CdHgSTe (I212121), neutral mercury on the sulfur site, 32 atoms per supercell, pure elements as reference | HSE06 (remark: doubtful: it includes the strain energy of another functional's geometry) | defect formation energy: 2.38 eV